Task: estimate the PBEsol result for polar orthorhombic (Pca21) HfO2 with Al on 6.25% of the cation sites, Ce on 3.12% of the cation sites and compensating vacancies on 1.56% of the O sites (stress-free, one quasi-random Hf29Al2CeO63 cell, single domain, axis 1 the long one and 3 along the polarization as counted from fluorite) (remark: not checked against measurements).
Answer: piezoelectric constant e33 -1.55 C/m², piezoelectric constant e31 -1.36 C/m², piezoelectric constant e32 -1.42 C/m², piezoelectric constant e15 -0.12 C/m² and piezoelectric constant e24 0.77 C/m²

Q: What does transition-state theory on r2SCAN+rVV10 give for the reaction N-H* + Ru(C6H6)(chd) → N-Ru(C6H6)(chd·H)* (Ru(C6H6)(chd) = (benzene)(1,3-cyclohexadiene)ruthenium) on amorphous Si3N4 surface with 4.3 NH2 nm⁻² and 4.3 NH nm⁻² (1.16 nm² cell, gas at 10 Pa) (remark: this method missed its lab check on sticking probabilities; a lower path may exist; its edge-sharing tetrahedra may be unusually reactive; one patch of a glass that a learned potential made; other bonds change too; the product can fall back, so it assumes a further step that takes 1 s; the slab has a lower form)?
A: The log10 of the net rate per site in s⁻¹, ignoring competing reactions (150 °C) is -16.2, the log10 of the net rate per site in s⁻¹, ignoring competing reactions (250 °C) is -16.0, the log10 of the net rate per site in s⁻¹, ignoring competing reactions (350 °C) is -15.9 and the log10 of the net rate per site in s⁻¹, ignoring competing reactions (450 °C) is -15.8.

Task: estimate the HSE06 result for a Te substitutional on O (TeO) in baddeleyite-type HfO2 (in its lowest form at each charge) (remark: not checked against measurements).
Answer: transition level above valence band (+2/0) 2.90 eV, pressure coefficient of the transition level's height above the valence band (+2/0) -5 meV/GPa and pressure coefficient of the transition level's depth below the conduction band (+2/0) 5 meV/GPa

Task: estimate the ωB97M-V/SMD//B3LYP-D4 result for the aqueous cleavage of the Si-Ge bond of SiF3-GeH3 (a cluster model of SiGe) by F⁻ (3 further explicit waters, etchant at 1 mol/L, associative path) (remark: this method missed its lab check; ωB97M-V's barriers for Ge and SiGe are far above those from measured etch rates).
Answer: Gibbs energy barrier at 25 °C (largest rise from the reactants or any minimum reached first) 51.3 kJ/mol and log10 of the Eyring rate per bond in s⁻¹ (25 °C, 1 mol/L of etchant) 3.8

Q: What does transition-state theory on optB88-vdW//r2SCAN+rVV10 give for MoCl5 adsorbed on a full inhibitor layer of bis(dimethylamino)dimethylsilane (bound by SiMe2(NMe2)2 → SiC4H12N* + C2H6N*; 1.3 per nm²) on bare tungsten(110) (1.48 nm² cell, gas at 10 Pa) (remark: not checked against measurements; the adsorbed precursor is ionized, so this holds only at about one per cell; with estimated vibrations)?
A: The log10 of the equilibrium fractional coverage by the intact molecule, ignoring reactions (400 °C) is -0.3.

Q: What does r2SCAN+rVV10 give for one Mo atom on free-standing graphene with a single C vacancy (remark: this method missed its lab check)?
A: The binding energy (at its deepest site, against the free atom, positive if bound) is 7.02 eV, the energy relative to the free atom (at the transition state for passing through) is -2.63 eV, the energy relative to bulk Mo (at its deepest site) is -1.03 eV, the energy relative to bulk Mo (at the transition state for passing through) is 3.36 eV, the energy relative to an adatom on the pristine sheet (at its deepest site) is -6.72 eV and the energy relative to an adatom on the pristine sheet (at the transition state for passing through) is -2.33 eV.

Task: estimate the RPBE//rev-vdW-DF2 result for SiHI2* dissociation to SiI2* + H* at the (111) surface of molybdenum (remark: not checked against measurements).
Answer: reaction energy (each species adsorbed separately) -0.39 eV

Q: What does transition-state theory on optB88-vdW//r2SCAN+rVV10 (no better than guessing on published processes) give for the initial uptake of HfCl4 after the inhibitor acetylacetone (enol) (100 Pa; a layer with a one-molecule gap in each cell wherever it stays) on clean Cu(111) vs. amorphous TiO2 with 4.1 OH/nm² (precursor at 10 Pa) (remark: r2SCAN+rVV10 missed its lab check on sticking probabilities; first steps on ideal surfaces, not a film's selectivity; one patch of a glass that a learned potential made; the limits are for a further step that takes 1 s or no time; this approach missed its lab check on selectivity; uptake on Cu(111) may be too high)?
A: The lower limit of log10 of the uptake rate on Cu(111) over that on TiO2 (150 °C) is -8.1 and the upper limit of log10 of the uptake rate on Cu(111) over that on TiO2 (150 °C) is 0.0.

Q: What does PBEsol ΔSCF on r2SCAN+rVV10 geometries give for a Mo atom (in Cl2MoO; bonded to O and 2 Cl, and to 2 Co of the surface) of reacted MoOCl4 (split into Cl2MoO (on Co) and 2 × Cl (on Co)) on clean (0001) surface of cobalt (coverage 1.19 per nm²) (remark: not checked against measurements; other products may be lower; about the mean of a spin-split line; less sure for a transition metal in a compound)?
A: The core-level Mo 3d5/2 binding-energy shift (relative to Mo bonded to O and 4 Cl in gaseous MoOCl4, after adding the adsorbate-free surface's work function) is -5.59 eV.

Task: estimate the PBE0-D3(BJ) on r2SCAN+rVV10 geometries result for the reaction Si-O + HBr → Si-Br + H-O of one molecule with one Si-O bond in phosphosilicate glass with one P to eight Si (modelled as Si32P4O74) (at one 1.63 Å bond picked for a low transition state, with the attacked Si bonded to 4 O, and the leaving O to 2 Si at an angle of 127° to the bond) (remark: not checked against measurements; the glass is a bond-switching model).
Answer: energy of the molecule beside the bond before it reacts (relative to the free gas and the empty glass) -0.35 eV

Q: What does r2SCAN with semicore states give for the 18 In atoms in amorphous phase of In-Ga-Zn-O with 1:1:2 cation stoichiometry (defect-free, quenched sample 6) (remark: such values missed their lab check, which had only other elements; a learned potential made the glass)?
A: The mean size of the quadrupole coupling C_Q of ¹¹⁵In (over all) is 218 MHz, the mean size of the quadrupole coupling C_Q of ¹¹⁵In (over the 8 bonded to 5 O) is 244 MHz and the mean size of the quadrupole coupling C_Q of ¹¹⁵In (over the 10 bonded to 6 O) is 197 MHz.

Q: What does rev-vdW-DF2 give for the band of the Mo-O stretch of O bonded to three Mg and Mo (mixed with the skeletal bend at Mg bonded to six O; one mode per cell) at the reacting site after the step O-H* + MoO2Cl2 → O-MoO2Cl* + HCl on hydroxylated MgO(111), with 13.1 bridging OH per nm² (0.9 nm² cell) (remark: not checked against measurements; the product may have lower forms)?
A: The infrared intensity (per cell, field normal to the surface) is 93 km/mol.

Q: What does HSE06 give for F on O's site in HfSiO4 in I41/amd (charge 0, spin 1/2, about Cs symmetry, nucleus: O with 1 Si at 1.61 Å and 2 Hf at 2.17 Å, 1.61 Å from the atom with the most spin) (remark: this charge is never the stable one)?
A: The principal ¹⁷O hyperfine value (smallest in size) is -56.6 MHz, the principal ¹⁷O hyperfine value (middle in size) is -57.9 MHz, the principal ¹⁷O hyperfine value (largest in size) is -85.1 MHz and the core-polarization part of the isotropic ¹⁷O hyperfine coupling is 5.89 MHz.

Q: What does r²SCAN give for vacancy-assisted Ta migration in Al3Sc in #221 (on Al's site, paired with a vacancy of Al) (remark: not checked against measurements)?
A: The solute-vacancy binding energy (positive if they attract) is 0.10 eV.

Task: estimate the r2SCAN+rVV10 result for the reaction SbCl3(g) → SbCl2* + Cl* (dissociative adsorption) at two bonded surface atoms (bare Si and bare Si) on H-terminated Si(110) except at the reaction site (1.25 nm² cell).
Answer: length of the new Sb-Si bond in the product 2.68 Å and length of the new Cl-Si bond in the product 2.08 Å

Task: estimate the HSE06 result for a Ge substitutional on Si neighboring a B substitutional on Si (GeSi–BSi) in α-quartz SiO2 in #154 (charge +1, spin 1, about C1 symmetry, nucleus: O with 1 B at 1.41 Å and 1 Si at 1.66 Å, 2.2 Å from the atom with the most spin) (remark: HSE06, which gave the structure, may spread the hole too far).
Answer: isotropic ¹⁷O hyperfine coupling a -27.1 MHz, axial ¹⁷O hyperfine coupling b (A∥ = a + 2b) -26.2 MHz, quadrupole coupling eQVzz/h of ¹⁷O 6.16 MHz, field-gradient asymmetry η 0.69, net spin on the atom (in its Voronoi cell) 0.336 electrons and net s spin on the atom (in its PAW sphere) 0.009 electrons